Relaxed structures from a DFT study of interstitial Zn at the Ga core of the 30° Shockley partial in GaSb (F-43m)

They can include metastable forms and reference structures, such as a clean host or a free molecule. Learned potentials proposed many of the starting structures, and made any amorphous part.

The defect in the dipole's cell (Ga288Sb288Zn, charge +2), relaxed in r2SCAN:
577
Lattice="23.1983 -21.2788 1.0439 21.9976 21.2788 -0.9209 0 0 17.3492" pbc="T T T"
Sb 13.518 10.171 -0.382
Ga 31.072 11.064 -0.303
Sb 18.604 6.635 -0.193
Sb 26.127 6.624 -0.158
Ga 21.112 7.511 -0.159
Ga 28.614 7.521 -0.216
Sb 21.085 10.166 -0.174
Sb 28.586 10.167 -0.222
Ga 16.042 11.044 -0.248
Ga 23.589 11.049 -0.168
Sb 16.071 13.711 -0.22
Ga 26.09 14.592 -0.161
Sb 23.706 3.084 -0.071
Ga 18.671 3.982 -0.121
Ga 26.196 3.971 -0.098
Sb 23.591 13.705 -0.131
Ga 18.593 14.59 -0.141
Sb 26.119 17.246 -0.083
Sb 18.658 17.251 -0.05
Ga 21.182 18.154 -0.025
Sb 21.348 -0.448 0.082
Ga 16.46 0.448 0.064
Ga 23.84 0.433 0.065
Ga 21.501 -3.098 0.2
Sb 14.017 -0.484 0.154
Ga 14.037 -3.145 0.308
Ga 29.041 -3.073 0.28
Sb 31.697 -7.507 0.44
Sb 34.24 -3.886 0.447
Ga 11.608 -6.824 0.504
Ga 34.217 -6.582 0.54
Sb 11.627 -4.212 0.512
Sb 9.079 -7.583 0.647
Ga 6.607 -3.128 0.775
Ga 36.806 -3.125 0.908
Sb 6.648 -0.452 0.935
Ga 4.214 0.482 1.046
Sb 44.586 -0.457 1.19
Ga 42.11 0.454 1.259
Ga 34.887 0.695 1.341
Sb 4.569 3.122 1.306
Sb 37.204 -0.491 1.377
Ga 7.125 3.986 1.377
Sb 7.181 6.647 1.482
Ga 37.361 4.105 1.585
Sb 37.373 6.731 1.646
Ga 9.718 7.491 1.697
Sb 12.36 3.041 1.835
Sb 34.877 3.278 1.779
Ga 32.347 7.578 1.827
Sb 32.342 10.214 1.845
Ga 12.255 11.081 1.759
Ga 29.937 4 1.947
Sb 14.812 6.63 1.867
Sb 29.876 6.65 1.943
Sb 17.311 10.172 1.936
Sb 10.364 -0.674 2.006
Ga 14.867 3.971 1.953
Sb 22.371 6.626 2.019
Ga 17.328 7.512 1.959
Ga 24.869 7.509 2.007
Sb 24.838 10.161 1.997
Ga 19.826 11.049 1.992
Ga 27.333 11.045 1.955
Sb 19.842 13.708 2.029
Sb 27.329 13.694 1.988
Ga 22.351 14.595 2.048
Sb 32.65 -0.44 2.111
Sb 19.941 3.091 2.071
Sb 27.465 3.083 2.069
Ga 22.44 3.973 2.082
Sb 22.403 17.252 2.135
Ga 24.91 18.153 2.113
Sb 25.135 -0.452 2.236
Ga 20.096 0.443 2.246
Ga 27.628 0.425 2.173
Ga 22.779 -17.259 2.349
Sb 17.611 -0.45 2.292
Ga 12.734 0.435 2.267
Sb 20.271 -18.161 2.381
Sb 22.84 -14.604 2.431
Ga 25.353 -13.72 2.444
Ga 22.836 -6.636 2.445
Sb 22.773 -3.984 2.377
Ga 17.756 -3.102 2.399
Ga 25.274 -3.103 2.381
Ga 17.872 -13.685 2.489
Sb 25.375 -11.062 2.476
Sb 17.863 -11.041 2.52
Ga 20.363 -10.165 2.475
Ga 27.892 -10.182 2.525
Sb 20.334 -7.515 2.459
Sb 27.887 -7.521 2.497
Ga 15.317 -6.656 2.539
Sb 15.275 -4.005 2.485
Sb 30.375 -3.965 2.474
Ga 30.404 -6.63 2.579
Ga 10.336 -3.262 2.618
Ga 32.897 -3.047 2.553
Sb 32.941 -11.106 2.691
Ga 12.849 -10.209 2.663
Sb 12.836 -7.571 2.696
Sb 35.475 -7.516 2.749
Ga 7.823 -6.71 2.829
Sb 7.84 -4.069 2.889
Ga 38.01 -6.685 2.989
Ga 8.107 0.451 2.996
Sb 38.07 -4.02 3.081
Ga 40.611 -3.132 3.173
Sb 3.051 -0.459 3.219
Ga 0.583 0.46 3.285
Sb 40.867 -0.468 3.423
Ga 38.43 0.499 3.527
Sb 8.432 3.065 3.533
Sb 38.546 3.156 3.728
Ga 36.12 7.568 3.84
Ga 11 3.878 3.928
Sb 10.995 6.568 3.898
Ga 33.587 4.096 3.961
Sb 33.616 6.726 3.974
Ga 13.515 7.49 4.01
Sb 13.517 10.169 3.956
Ga 31.083 11.073 4.027
Sb 31.163 3.119 4.147
Sb 18.597 6.629 4.145
Ga 28.619 7.53 4.112
Sb 28.593 10.178 4.113
Ga 16.04 11.045 4.095
Sb 16.065 13.712 4.127
Sb 16.151 3.087 4.165
Ga 18.664 3.973 4.219
Ga 26.198 3.977 4.221
Sb 26.132 6.63 4.173
Ga 21.107 7.509 4.179
Sb 21.085 10.165 4.163
Ga 23.59 11.05 4.169
Sb 23.602 13.708 4.204
Ga 18.586 14.589 4.2
Ga 26.105 14.598 4.174
Ga 31.395 0.475 4.264
Sb 23.711 3.087 4.259
Sb 18.645 17.25 4.294
Sb 26.155 17.256 4.251
Ga 21.165 18.149 4.318
Sb 21.386 -0.452 4.403
Sb 28.905 -0.449 4.375
Ga 16.295 0.443 4.431
Ga 23.865 0.437 4.378
Sb 24.004 -18.158 4.511
Ga 26.528 -17.26 4.528
Ga 21.509 -3.103 4.534
Sb 13.794 -0.477 4.547
Ga 19.053 -17.246 4.571
Sb 19.094 -14.593 4.644
Sb 26.598 -14.605 4.616
Ga 21.598 -13.71 4.608
Sb 21.608 -11.055 4.641
Ga 24.116 -10.174 4.64
Sb 24.098 -7.519 4.622
Ga 19.078 -6.642 4.629
Ga 26.61 -6.643 4.65
Sb 19.019 -3.992 4.566
Sb 26.558 -3.985 4.571
Ga 14.012 -3.125 4.648
Ga 29.071 -3.1 4.606
Ga 29.123 -13.73 4.684
Sb 29.156 -11.066 4.708
Ga 16.609 -10.177 4.701
Sb 16.584 -7.53 4.692
Sb 14.119 -11.081 4.795
Ga 31.681 -10.193 4.832
Sb 31.691 -7.514 4.776
Sb 34.231 -3.92 4.788
Ga 11.547 -6.646 4.85
Ga 34.213 -6.607 4.887
Sb 11.524 -3.978 4.864
Sb 9.07 -7.564 4.982
Ga 6.668 -3.144 5.107
Ga 36.78 -3.138 5.242
Sb 6.911 -0.478 5.214
Ga 4.411 0.453 5.341
Sb 37.102 -0.474 5.624
Sb 44.519 -0.462 5.552
Ga 42.054 0.459 5.63
Sb 4.596 3.11 5.634
Ga 7.14 3.977 5.697
Sb 7.191 6.641 5.807
Ga 37.375 4.101 5.933
Sb 37.368 6.729 5.997
Ga 9.724 7.49 6.028
Ga 34.844 0.715 6.077
Sb 34.867 3.304 6.136
Ga 12.256 11.076 6.099
Sb 12.322 3.022 6.192
Sb 14.8 6.612 6.209
Ga 32.349 7.572 6.16
Sb 32.341 10.209 6.175
Ga 14.848 3.946 6.298
Ga 29.908 4.006 6.314
Sb 29.873 6.654 6.275
Ga 17.319 7.501 6.298
Ga 24.871 7.506 6.341
Sb 17.308 10.163 6.273
Sb 24.838 10.158 6.333
Ga 19.824 11.043 6.328
Ga 27.333 11.04 6.292
Sb 27.324 13.688 6.331
Sb 19.947 3.09 6.405
Sb 27.441 3.089 6.403
Ga 22.444 3.973 6.414
Sb 22.373 6.625 6.353
Sb 19.844 13.703 6.362
Ga 22.355 14.594 6.381
Ga 24.918 18.159 6.438
Sb 32.582 -0.464 6.529
Ga 20.121 0.442 6.544
Ga 27.597 0.437 6.514
Sb 22.411 17.252 6.464
Sb 17.643 -0.456 6.564
Sb 25.114 -0.457 6.564
Sb 20.259 -18.158 6.725
Ga 22.77 -17.256 6.691
Sb 22.771 -3.986 6.716
Ga 17.758 -3.107 6.723
Ga 25.272 -3.107 6.716
Sb 22.833 -14.603 6.771
Ga 17.87 -13.688 6.83
Ga 25.345 -13.715 6.783
Sb 25.371 -11.059 6.814
Ga 20.361 -10.167 6.815
Sb 20.331 -7.517 6.802
Sb 27.881 -7.525 6.837
Ga 22.834 -6.639 6.784
Sb 15.277 -4.011 6.804
Sb 30.358 -3.984 6.823
Ga 12.571 0.418 6.766
Sb 17.86 -11.044 6.863
Ga 27.888 -10.186 6.865
Ga 15.322 -6.662 6.862
Ga 30.4 -6.65 6.92
Ga 32.885 -3.113 6.899
Sb 32.942 -11.109 7.027
Ga 12.848 -10.217 6.962
Sb 12.839 -7.579 6.96
Sb 35.473 -7.522 7.094
Ga 10.308 -3.259 7.143
Ga 7.818 -6.723 7.178
Ga 38 -6.668 7.33
Sb 7.819 -4.085 7.264
Sb 38.047 -3.996 7.431
Ga 40.592 -3.126 7.512
Sb 3.097 -0.45 7.485
Ga 7.942 0.478 7.498
Ga 0.621 0.459 7.57
Sb 10.292 -0.668 7.754
Sb 40.756 -0.456 7.769
Ga 38.28 0.497 7.894
Sb 8.396 3.088 7.888
Sb 38.525 3.148 8.084
Sb 10.986 6.575 8.24
Ga 36.108 7.59 8.187
Ga 10.98 3.89 8.277
Ga 33.571 4.102 8.333
Sb 33.607 6.733 8.319
Ga 13.511 7.489 8.348
Sb 13.519 10.166 8.293
Sb 28.587 10.165 8.449
Ga 16.041 11.048 8.429
Ga 31.077 11.054 8.362
Sb 16.171 3.083 8.501
Sb 31.141 3.135 8.494
Sb 18.605 6.633 8.48
Sb 26.126 6.625 8.512
Ga 21.113 7.51 8.514
Ga 28.613 7.519 8.453
Sb 21.086 10.164 8.499
Ga 23.59 11.046 8.505
Sb 16.068 13.718 8.458
Sb 23.593 13.702 8.541
Ga 18.592 14.591 8.531
Ga 26.091 14.59 8.511
Ga 31.266 0.493 8.62
Sb 23.702 3.084 8.598
Ga 18.673 3.98 8.552
Ga 26.189 3.973 8.571
Sb 26.121 17.245 8.589
Sb 18.655 17.253 8.619
Ga 21.178 18.155 8.647
Sb 28.823 -0.463 8.714
Sb 21.351 -0.45 8.746
Ga 16.461 0.447 8.738
Ga 23.844 0.432 8.72
Sb 24.012 -18.16 8.84
Sb 14.019 -0.485 8.829
Ga 19.039 -17.254 8.914
Ga 26.536 -17.263 8.853
Sb 26.602 -14.608 8.944
Ga 21.59 -13.716 8.949
Sb 19.007 -3.985 8.904
Sb 26.542 -3.995 8.91
Ga 21.501 -3.1 8.871
Sb 19.085 -14.601 8.986
Ga 29.129 -13.741 9.015
Sb 21.605 -11.062 8.979
Sb 29.156 -11.075 9.044
Ga 16.598 -10.173 9.041
Ga 24.112 -10.181 8.98
Sb 16.57 -7.525 9.033
Sb 24.094 -7.526 8.961
Ga 26.604 -6.651 8.989
Ga 19.067 -6.637 8.969
Ga 14.037 -3.146 8.982
Ga 29.049 -3.112 8.952
Sb 14.097 -11.046 9.136
Sb 31.687 -7.521 9.119
Sb 34.227 -3.918 9.143
Ga 31.681 -10.2 9.17
Ga 11.609 -6.827 9.178
Ga 34.208 -6.608 9.227
Sb 11.628 -4.215 9.186
Sb 9.081 -7.59 9.317
Ga 6.609 -3.128 9.448
Ga 36.77 -3.082 9.6
Sb 6.654 -0.452 9.606
Ga 4.221 0.483 9.716
Sb 44.562 -0.454 9.855
Ga 42.078 0.454 9.923
Sb 4.571 3.122 9.98
Sb 36.978 -0.424 10.052
Ga 7.127 3.985 10.052
Sb 7.182 6.646 10.157
Ga 37.331 4.083 10.286
Sb 37.359 6.714 10.331
Ga 9.719 7.49 10.373
Ga 12.258 11.072 10.435
Sb 12.361 3.041 10.509
Sb 34.83 3.277 10.482
Sb 14.813 6.628 10.542
Ga 32.344 7.58 10.505
Sb 32.339 10.215 10.518
Ga 14.868 3.969 10.628
Sb 29.869 6.658 10.619
Ga 17.33 7.51 10.633
Sb 17.313 10.169 10.608
Ga 27.334 11.044 10.628
Sb 10.367 -0.675 10.681
Sb 19.942 3.089 10.745
Ga 29.904 4.011 10.68
Sb 22.371 6.624 10.692
Ga 24.87 7.506 10.683
Sb 24.839 10.159 10.67
Ga 19.828 11.047 10.664
Sb 19.844 13.706 10.698
Sb 27.329 13.693 10.661
Ga 22.354 14.594 10.72
Sb 32.476 -0.471 10.782
Sb 27.439 3.09 10.75
Ga 22.442 3.971 10.758
Sb 22.406 17.251 10.803
Ga 24.912 18.152 10.784
Sb 25.105 -0.459 10.904
Ga 12.736 0.434 10.941
Ga 20.102 0.441 10.916
Ga 27.583 0.438 10.879
Ga 22.773 -17.262 11.024
Sb 17.614 -0.45 10.964
Ga 34.781 0.712 11.001
Sb 20.263 -18.164 11.058
Sb 22.835 -14.608 11.106
Ga 25.348 -13.725 11.118
Sb 20.33 -7.52 11.134
Ga 22.831 -6.641 11.121
Sb 22.767 -3.988 11.052
Ga 17.757 -3.102 11.073
Ga 25.268 -3.109 11.06
Ga 17.859 -13.694 11.169
Sb 25.369 -11.068 11.151
Sb 17.856 -11.049 11.196
Ga 20.357 -10.171 11.15
Ga 27.885 -10.194 11.2
Sb 27.872 -7.534 11.176
Ga 15.316 -6.658 11.214
Sb 15.275 -4.006 11.16
Sb 30.333 -3.996 11.166
Ga 32.842 -3.096 11.224
Ga 12.848 -10.211 11.342
Ga 30.388 -6.659 11.26
Ga 10.336 -3.262 11.291
Sb 32.941 -11.109 11.368
Sb 12.835 -7.572 11.372
Sb 35.481 -7.527 11.425
Ga 7.823 -6.711 11.498
Sb 7.84 -4.069 11.561
Ga 38.007 -6.665 11.663
Ga 8.109 0.45 11.67
Sb 38.062 -3.993 11.755
Ga 40.613 -3.132 11.843
Sb 3.056 -0.459 11.883
Ga 0.59 0.46 11.94
Sb 40.849 -0.471 12.088
Ga 38.384 0.432 12.199
Sb 8.434 3.065 12.208
Sb 38.535 3.109 12.405
Ga 36.114 7.567 12.524
Ga 11.001 3.877 12.602
Ga 33.566 4.148 12.642
Sb 10.996 6.567 12.574
Sb 13.52 10.166 12.632
Sb 33.597 6.766 12.676
Ga 13.517 7.488 12.685
Ga 31.079 11.081 12.698
Sb 16.153 3.087 12.84
Sb 31.152 3.13 12.845
Sb 18.599 6.628 12.819
Ga 28.614 7.534 12.796
Sb 21.086 10.165 12.837
Sb 28.59 10.181 12.788
Ga 16.042 11.044 12.764
Ga 23.592 11.05 12.843
Sb 16.069 13.711 12.79
Ga 26.105 14.598 12.848
Ga 31.241 0.473 12.913
Sb 23.708 3.087 12.939
Ga 18.666 3.972 12.894
Ga 26.195 3.976 12.923
Sb 26.129 6.629 12.852
Ga 21.109 7.508 12.854
Sb 23.602 13.708 12.878
Ga 18.592 14.584 12.87
Sb 26.154 17.256 12.924
Sb 18.654 17.242 12.958
Ga 21.171 18.148 12.986
Sb 21.381 -0.453 13.079
Sb 28.797 -0.458 13.09
Ga 16.299 0.444 13.106
Ga 23.859 0.437 13.064
Sb 24.006 -18.159 13.182
Ga 19.033 -17.257 13.244
Ga 26.529 -17.26 13.2
Sb 19.018 -3.992 13.241
Ga 21.508 -3.104 13.211
Sb 13.796 -0.476 13.222
Sb 19.086 -14.604 13.319
Sb 26.599 -14.605 13.29
Ga 21.591 -13.717 13.283
Sb 21.602 -11.062 13.316
Ga 24.11 -10.181 13.316
Sb 24.09 -7.526 13.299
Ga 26.6 -6.651 13.33
Ga 19.077 -6.643 13.305
Sb 26.539 -3.995 13.254
Ga 14.012 -3.123 13.323
Ga 29.045 -3.105 13.301
Ga 29.124 -13.729 13.358
Sb 29.156 -11.066 13.383
Ga 16.607 -10.177 13.378
Sb 16.583 -7.531 13.368
Sb 14.119 -11.081 13.474
Ga 31.682 -10.192 13.508
Sb 31.692 -7.513 13.455
Ga 11.546 -6.643 13.524
Sb 11.524 -3.975 13.538
Sb 34.234 -3.915 13.452
Ga 34.789 0.679 13.516
Ga 34.217 -6.604 13.55
Sb 9.068 -7.557 13.654
Ga 6.667 -3.145 13.78
Ga 36.785 -3.098 13.926
Sb 6.909 -0.479 13.887
Ga 4.409 0.453 14.012
Sb 44.543 -0.463 14.206
Ga 42.088 0.461 14.266
Sb 4.596 3.11 14.308
Sb 37.094 -0.444 14.407
Ga 7.14 3.978 14.371
Sb 7.192 6.642 14.482
Ga 37.361 4.061 14.603
Sb 37.36 6.7 14.671
Ga 9.725 7.491 14.702
Sb 34.855 3.238 14.796
Ga 32.325 7.612 14.845
Ga 12.258 11.082 14.772
Sb 12.322 3.022 14.867
Sb 14.8 6.612 14.885
Sb 17.309 10.163 14.945
Sb 32.333 10.239 14.854
Ga 14.848 3.946 14.973
Ga 29.925 4.008 15.04
Sb 22.374 6.625 15.03
Sb 29.866 6.656 14.954
Ga 17.32 7.501 14.972
Ga 24.871 7.507 15.021
Sb 24.837 10.159 15.009
Ga 19.825 11.043 15.003
Ga 27.332 11.042 14.969
Sb 19.845 13.703 15.037
Sb 27.323 13.689 15.006
Sb 32.605 -0.417 15.072
Sb 19.947 3.091 15.082
Sb 27.452 3.084 15.092
Ga 22.444 3.973 15.096
Ga 22.355 14.594 15.055
Sb 22.41 17.252 15.137
Ga 24.917 18.159 15.112
Sb 17.644 -0.454 15.241
Ga 20.123 0.443 15.224
Sb 25.091 -0.458 15.256
Ga 27.568 0.428 15.266
Sb 20.263 -18.157 15.391
Ga 22.772 -17.255 15.361
Sb 22.836 -14.602 15.443
Sb 22.765 -3.99 15.394
Ga 17.759 -3.105 15.399
Ga 25.264 -3.108 15.404
Ga 12.57 0.419 15.441
Ga 17.859 -13.701 15.503
Ga 25.348 -13.712 15.457
Sb 17.855 -11.053 15.538
Sb 25.374 -11.056 15.488
Ga 20.356 -10.173 15.49
Ga 27.892 -10.179 15.539
Sb 20.327 -7.522 15.478
Sb 27.887 -7.518 15.513
Ga 15.323 -6.658 15.537
Ga 22.828 -6.643 15.462
Sb 15.278 -4.008 15.479
Sb 30.363 -3.957 15.506
Ga 32.89 -3.055 15.536
Ga 12.848 -10.209 15.637
Sb 12.84 -7.573 15.634
Ga 30.406 -6.626 15.594
Sb 32.944 -11.107 15.702
Sb 35.478 -7.515 15.762
Ga 10.306 -3.258 15.818
Ga 7.817 -6.722 15.853
Sb 7.817 -4.083 15.939
Ga 38.011 -6.677 15.995
Sb 38.071 -4.009 16.085
Ga 40.615 -3.135 16.178
Sb 3.098 -0.45 16.159
Ga 0.623 0.461 16.241
Ga 7.936 0.477 16.174
Ga 34.79 0.784 16.169
Sb 10.289 -0.667 16.429
Sb 40.866 -0.472 16.418
Ga 38.426 0.469 16.589
Sb 8.394 3.087 16.563
Sb 38.545 3.133 16.75
Sb 10.985 6.576 16.915
Ga 36.117 7.604 16.853
Ga 10.978 3.89 16.951
Ga 33.56 4.155 17.02
Sb 33.613 6.772 16.975
Ga 13.51 7.492 17.023
Sb 16.17 3.084 17.176
Sb 31.186 3.074 17.158
Zn 31.347 0.455 17.311
Sb 28.908 -0.44 17.388
Sb 24.013 -18.157 17.512
Ga 26.537 -17.261 17.527
Ga 19.048 -17.252 17.583
Sb 26.604 -14.605 17.618
Ga 21.596 -13.715 17.621
Sb 24.095 -7.527 17.635
Ga 19.069 -6.634 17.644
Sb 19.008 -3.983 17.58
Sb 26.549 -3.997 17.586
Sb 19.092 -14.6 17.656
Ga 29.131 -13.736 17.689
Sb 21.607 -11.061 17.653
Sb 29.161 -11.068 17.717
Ga 16.604 -10.166 17.713
Ga 24.113 -10.18 17.655
Sb 16.573 -7.52 17.707
Ga 26.603 -6.648 17.664
Sb 14.104 -11.035 17.806
Ga 31.685 -10.188 17.842
